Simulation summary

Task: estimate the r²SCAN result for orthorhombic ScPd4Cu (Cmmm, orthorhombic).
Answer: interband imaginary permittivity ε″ at 3 eV 16 and interband imaginary permittivity ε″ at 5 eV 7.0

Q: What does r²SCAN give for hexagonal SrIr2Ga9 (P6/mmm, hexagonal)?
A: The interband imaginary permittivity ε″ at 0.5 eV is 10, the interband imaginary permittivity ε″ at 0.75 eV is 10, the interband imaginary permittivity ε″ at 1 eV is 13, the interband imaginary permittivity ε″ at 1.25 eV is 19, the interband imaginary permittivity ε″ at 1.5 eV is 27 and the interband imaginary permittivity ε″ at 2 eV is 38.

Task: estimate the r²SCAN result for orthorhombic CaZn3Si (Imma, orthorhombic).
Answer: interband imaginary permittivity ε″ at 0.5 eV 17, interband imaginary permittivity ε″ at 0.75 eV 28, interband imaginary permittivity ε″ at 1 eV 31, interband imaginary permittivity ε″ at 1.25 eV 25, interband imaginary permittivity ε″ at 1.5 eV 22 and interband imaginary permittivity ε″ at 2 eV 19

Task: estimate the r²SCAN result for cubic Ni5S8 (F-43m, cubic).
Answer: interband imaginary permittivity ε″ at 3 eV 10 and interband imaginary permittivity ε″ at 5 eV 4.5

Q: What does r²SCAN give for orthorhombic In5Bi (Cmmm, orthorhombic)?
A: The interband imaginary permittivity ε″ at 3 eV is 7.9 and the interband imaginary permittivity ε″ at 5 eV is 1.5.

Task: estimate the r²SCAN result for orthorhombic LaNi2Au (Pmma, orthorhombic).
Answer: interband imaginary permittivity ε″ at 3 eV 12 and interband imaginary permittivity ε″ at 5 eV 7.4

Q: What does r²SCAN give for tetragonal Mg5InSn4 (P4/mmm, tetragonal)?
A: The interband imaginary permittivity ε″ at 3 eV is 13 and the interband imaginary permittivity ε″ at 5 eV is 1.8.

Task: estimate the r²SCAN result for tetragonal Y2RuAu (P4/mmm, tetragonal).
Answer: interband imaginary permittivity ε″ at 3 eV 11 and interband imaginary permittivity ε″ at 5 eV 7.3

Task: estimate the r²SCAN result for V5Mn4Co (P4/mmm).
Answer: interband imaginary permittivity ε″ at 0.5 eV 67, interband imaginary permittivity ε″ at 0.75 eV 42, interband imaginary permittivity ε″ at 1 eV 33, interband imaginary permittivity ε″ at 1.25 eV 27, interband imaginary permittivity ε″ at 1.5 eV 25 and interband imaginary permittivity ε″ at 2 eV 20

Q: What does r²SCAN give for La2Ru2Sn2N (C2/m)?
A: The interband imaginary permittivity ε″ at 0.5 eV is 47, the interband imaginary permittivity ε″ at 0.75 eV is 33, the interband imaginary permittivity ε″ at 1 eV is 27, the interband imaginary permittivity ε″ at 1.25 eV is 22, the interband imaginary permittivity ε″ at 1.5 eV is 16 and the interband imaginary permittivity ε″ at 2 eV is 16.

Q: What does r²SCAN give for Sr2IrGa3 (P63/mmc)?
A: The interband imaginary permittivity ε″ at 3 eV is 11 and the interband imaginary permittivity ε″ at 5 eV is 6.6.

Q: What does r²SCAN give for tetragonal Zn9Ga2Al (P4/mmm, tetragonal)?
A: The interband imaginary permittivity ε″ at 3 eV is 10 and the interband imaginary permittivity ε″ at 5 eV is 1.5.

Q: What does r²SCAN give for hexagonal Sr2CuAuAs2 (P-6m2, hexagonal)?
A: The interband imaginary permittivity ε″ at 3 eV is 10 and the interband imaginary permittivity ε″ at 5 eV is 6.2.

Task: estimate the r²SCAN result for La2CuIn8 (P4/mmm).
Answer: interband imaginary permittivity ε″ at 3 eV 9.0 and interband imaginary permittivity ε″ at 5 eV 6.3

Task: estimate the r²SCAN result for Y2Pt6Ge (P-3m1).
Answer: interband imaginary permittivity ε″ at 3 eV 15 and interband imaginary permittivity ε″ at 5 eV 7.6

Task: estimate the r²SCAN result for tetragonal Zr4Ag3Au (P4mm, tetragonal).
Answer: interband imaginary permittivity ε″ at 0.5 eV 9.0, interband imaginary permittivity ε″ at 0.75 eV 8.7, interband imaginary permittivity ε″ at 1 eV 21, interband imaginary permittivity ε″ at 1.25 eV 27, interband imaginary permittivity ε″ at 1.5 eV 27 and interband imaginary permittivity ε″ at 2 eV 26

Task: estimate the r²SCAN result for tetragonal IrPdZnAl (P4mm, tetragonal).
Answer: interband imaginary permittivity ε″ at 3 eV 9.7 and interband imaginary permittivity ε″ at 5 eV 6.6

Task: estimate the r²SCAN result for rhombohedral Sc3PuS4 (R-3m, rhombohedral).
Answer: interband imaginary permittivity ε″ at 3 eV 1.9 and interband imaginary permittivity ε″ at 5 eV 5.2

Q: What does r²SCAN give for orthorhombic La2AuZn5 (Cmcm, orthorhombic)?
A: The interband imaginary permittivity ε″ at 3 eV is 9.2 and the interband imaginary permittivity ε″ at 5 eV is 8.4.

Task: estimate the r2SCAN+rVV10 result for LiTi3S6 (P-3m1).
Answer: interband imaginary permittivity ε″ at 3 eV 4.8 and interband imaginary permittivity ε″ at 5 eV 9.8

Task: estimate the r²SCAN result for orthorhombic ScPtIn2 (Cmcm, orthorhombic).
Answer: interband imaginary permittivity ε″ at 3 eV 16 and interband imaginary permittivity ε″ at 5 eV 8.3

Task: estimate the r²SCAN result for orthorhombic La2Pt3Si (Pmm2, orthorhombic).
Answer: interband imaginary permittivity ε″ at 3 eV 13 and interband imaginary permittivity ε″ at 5 eV 7.7

Q: What does r²SCAN give for La12Ni6Si (Im-3)?
A: The interband imaginary permittivity ε″ at 0.5 eV is 83, the interband imaginary permittivity ε″ at 0.75 eV is 58, the interband imaginary permittivity ε″ at 1 eV is 47, the interband imaginary permittivity ε″ at 1.25 eV is 36, the interband imaginary permittivity ε″ at 1.5 eV is 26 and the interband imaginary permittivity ε″ at 2 eV is 17.

Task: estimate the r²SCAN result for rhombohedral Ca3PdZn8 (R-3m, rhombohedral).
Answer: interband imaginary permittivity ε″ at 3 eV 6.0 and interband imaginary permittivity ε″ at 5 eV 5.6